{"compound": "MgInAlO4", "space_group": "Imma", "method": "r2SCAN+rVV10", "calculated minimum vertical gap between the valence and conduction bands [eV]": 2.91}
{"compound": "M-type LuTaO4", "space_group": "C2/c", "method": "r2SCAN", "magnetic moment per atom [Bohr magnetons per atom]": 0.00}
{"compound": "tetragonal CsIr₂Pt₂Ga₄", "space_group": "P4/mmm", "method": "r2SCAN+rVV10", "calculated density [g/cm^3]": 11.00, "E_compound − E_competing phases [meV per atom]": 174, "cohesive energy [eV atom⁻¹]": 4.81, "density of states at the Fermi level [per eV per atom]": 0.18}
{"compound": "tetragonal Cu₄TiS₄", "space_group": "I-42m", "method": "HSE06+D3", "magnetic moment per atom [Bohr magnetons per atom]": 0.00}
{"compound": "orthorhombic ThCoGe", "space_group": "Pnma", "method": "r2SCAN", "volume per atom [A^3/atom]": 19.2}
{"compound": "monoclinic CaPb₂UO₆", "space_group": "P2₁/c", "method": "r2SCAN", "calculated band gap [eV]": 1.91}
{"compound": "rhombohedral CuMg₂O₂F", "space_group": "R-3m", "method": "r2SCAN", "ΔHf [eV atom⁻¹]": -2.43}
{"compound": "orthorhombic LaNiSnH", "space_group": "Pnma", "system": "(112)-oriented surface, no spin", "method": "r2SCAN+rVV10", "E_surf [J/m²]": 1.18}
{"compound": "Si: the Si(001) surface with 2 F and 1 Si added, structure 25a58d", "method": "PBEsol", "E − E_start [eV]": -2.46}
{"compound": "monoclinic Tl₂Hg₃Cl₁₂", "space_group": "P2/m", "method": "HSE06+D3", "calculated minimum vertical gap between the valence and conduction bands [eV]": 3.44, "calculated density [g/cm^3]": 4.99, "E_compound − E_competing phases [meV per atom]": 24}
{"compound": "triclinic ordered ReTe₀.₇₅Se₁.₂₅", "space_group": "P1", "system": "Hᵢ", "method": "the study of a defect (r2SCAN+rVV10, against HSE06's band edges)", "ΔEf of the defect at midgap under optimal growth conditions for its formation [eV]": 1.86}
{"compound": "Al₂Ga₂P₃As/Si with a cation-terminated interface at +1.25% strain", "method": "r2SCAN", "remark": "positive if it keeps its carrier in the second material", "valence-band discontinuity ΔEV [eV]": 1.06, "conduction band edge offset [eV]": -0.0368}